Computed values

We ran r²SCAN on LiPt2Pb3 (R3m, No. 160) and found that its mass density is 11.99 g cm⁻³, its energy above the lowest-energy combination of other phases is -8 meV per atom, its atomization energy per atom is 3.92 eV/atom and its total DOS at the Fermi energy is 0.44 per eV per atom.
We ran r²SCAN on Ta2ReRu (Fm-3m) and found that its mass density is 16.91 g cm⁻³, its energy above the lowest-energy combination of other phases is 32 meV per atom, its atomization energy per atom is 7.88 eV/atom and its total DOS at the Fermi energy is 0.64 per eV per atom.
We ran r²SCAN+rVV10 on NaHF2 (R-3m, No. 166) and found that its mass density is 2.26 g cm⁻³, its energy above the lowest-energy combination of other phases is -28 meV per atom and its atomization energy per atom is 3.72 eV/atom. Experiment gives NaHF2 (R-3m) a density of 2.14 g/cm³.
We ran r²SCAN+U on SrNdCrO4 (I4mm, No. 107) and found that its mass density is 6.35 g cm⁻³ and its energy above the lowest-energy combination of other phases is -16 meV per atom.